Simulation summary

potassium cadmium actinium bromide KCdAcBr6 (#163) by r²SCAN+rVV10 -> band center ε_5f − E_VBM of occupied Ac states -0.72 eV, 4p orbital population per Br atom (occupied states) 5.5, band center ε_4p − E_VBM of occupied Br states -0.88 eV
rubidium thallium calcium bromide RbTlCaBr4 (#107) by r²SCAN+rVV10 -> band center ε_4p − E_VBM of occupied Br states -1.01 eV
LaCuSnS3 (Pnma) by r²SCAN -> band center ε_5s − E_VBM of occupied Sn states -5.53 eV, 5p orbital population per Sn atom (occupied states) 1.6, 3p orbital population per S atom (occupied states) 4.7, band center ε_3p − E_VBM of occupied S states -3.20 eV
Ga4Te3 (Pnnm) by r²SCAN+rVV10 -> band center ε_5p − E_VBM of occupied Te states -3.07 eV
cesium bismuth cadmium chloride CsBiCdCl6 (#149) by r²SCAN+rVV10 -> band center ε_4d − E_VBM of occupied Cd states -6.62 eV, 3p orbital population per Cl atom (occupied states) 5.6, band center ε_3p − E_VBM of occupied Cl states -1.49 eV
Mg2In2SeS4 (#164) by r²SCAN+rVV10 -> band center ε_3p − E_VBM of occupied S states -2.98 eV
Cs3Sr2USe6 (C2/m) by r²SCAN+rVV10 -> band center ε_4p − E_VBM of occupied Se states -1.23 eV
Ag3TeS3I (R3m) by r²SCAN+rVV10 -> band center ε_3p − E_VBM of occupied S states -3.06 eV, 5p orbital population per I atom (occupied states) 5.5, band center ε_5p − E_VBM of occupied I states -1.78 eV
lithium silver hafnium telluride LiAgHfTe3 (#11) by r²SCAN+rVV10 -> band center ε_5p − E_VBM of occupied Te states -2.73 eV
Yb2SI2 (#166) by r²SCAN+rVV10 -> band center ε_5p − E_VBM of occupied I states -4.04 eV
AgScSeS (R3m) by r²SCAN -> band center ε_3p − E_VBM of occupied S states -2.94 eV
cesium barium actinium bromide CsBaAcBr6 (#163) by r²SCAN+rVV10 -> band center ε_5f − E_VBM of occupied Ac states -0.48 eV, 4p orbital population per Br atom (occupied states) 5.6, band center ε_4p − E_VBM of occupied Br states -0.70 eV
rubidium uranium bromide RbUBr6 (#148) by r²SCAN+rVV10 -> band center ε_4p − E_VBM of occupied Br states -1.72 eV
GeSbTe (Pnna) by r²SCAN+rVV10 -> band center ε_5p − E_VBM of occupied Sb states -2.57 eV, 5s orbital population per Te atom (occupied states) 1.8, band center ε_5s − E_VBM of occupied Te states -10.77 eV, 5p orbital population per Te atom (occupied states) 4.2, band center ε_5p − E_VBM of occupied Te states -2.26 eV
NaLiBaGeS4 (#82) by r²SCAN -> band center ε_3p − E_VBM of occupied S states -1.52 eV
lithium silver lead bromide LiAgPbBr4 (#74) by r²SCAN+rVV10 -> band center ε_4p − E_VBM of occupied Br states -2.08 eV
LaTeBr (Pnma) by r²SCAN+rVV10 -> band center ε_5p − E_VBM of occupied Te states -1.60 eV, 4p orbital population per Br atom (occupied states) 5.3, band center ε_4p − E_VBM of occupied Br states -4.06 eV
CoGeTe3 (#148) by r²SCAN+rVV10 -> band center ε_5s − E_VBM of occupied Te states -11.43 eV, 5p orbital population per Te atom (occupied states) 4.2, band center ε_5p − E_VBM of occupied Te states -3.18 eV
Rb2UBrCl6 (#1) by r²SCAN+U -> band center ε_4p − E_VBM of occupied Br states -0.18 eV, 3p orbital population per Cl atom (occupied states) 5.3, band center ε_3p − E_VBM of occupied Cl states -3.09 eV
rubidium plutonium chloride Rb2PuCl5 (#62) by r²SCAN+U -> band center ε_3p − E_VBM of occupied Cl states -2.46 eV
K2SnTe2S (#12) by r²SCAN+rVV10 -> band center ε_5s − E_VBM of occupied Te states -10.36 eV, 5p orbital population per Te atom (occupied states) 4.6, band center ε_5p − E_VBM of occupied Te states -1.68 eV, 3p orbital population per S atom (occupied states) 5.0, band center ε_3p − E_VBM of occupied S states -1.86 eV
KSbBr4 (#15) by r²SCAN+rVV10 -> band center ε_4p − E_VBM of occupied Br states -1.88 eV
MgSb2Te4 (#12) by r²SCAN+rVV10 -> band center ε_5p − E_VBM of occupied Te states -2.54 eV
potassium cerium vanadium sulfide K2Ce2VS6 (#12) by r²SCAN+rVV10 -> band center ε_3d − E_VBM of occupied V states -1.24 eV, 3p orbital population per S atom (occupied states) 4.7, band center ε_3p − E_VBM of occupied S states -2.55 eV